Computed values

Q: What does r2SCAN+rVV10 and r2SCAN give for Ba2YInS5 (#36) (remark: signs depend on the cell's orientation)?
A: The piezoelectric stress coefficient (e15) is 0.04 C/m², the piezoelectric stress coefficient (e24) is 0.19 C/m², the piezoelectric stress coefficient (e31) is 0.00 C/m², the piezoelectric stress coefficient (e32) is 0.29 C/m² and the piezoelectric stress coefficient (e33) is 0.10 C/m².

Q: What does r2SCAN+rVV10 and r2SCAN give for SnSb2Se5 (#1) (remark: signs depend on the cell's orientation)?
A: The piezoelectric stress coefficient (e31) is -0.06 C/m², the piezoelectric stress coefficient (e32) is 0.17 C/m², the piezoelectric stress coefficient (e33) is 0.28 C/m², the piezoelectric stress coefficient (e34) is -0.02 C/m², the piezoelectric stress coefficient (e35) is -0.10 C/m² and the piezoelectric stress coefficient (e36) is 0.15 C/m².

Q: What does r2SCAN give for 27R-SiC (remark: signs depend on the cell's orientation)?
A: The piezoelectric stress coefficient (e15) is 0.02 C/m², the piezoelectric stress coefficient (e22) is -0.01 C/m², the piezoelectric stress coefficient (e31) is -0.03 C/m² and the piezoelectric stress coefficient (e33) is 0.09 C/m².

Task: estimate the r2SCAN+U and HSE06 result for MnHf(SO4)3 (#161) (remark: signs depend on the cell's orientation).
Answer: piezoelectric stress coefficient (e15) 0.07 C/m², piezoelectric stress coefficient (e22) 0.11 C/m², piezoelectric stress coefficient (e31) -0.06 C/m² and piezoelectric stress coefficient (e33) -0.07 C/m²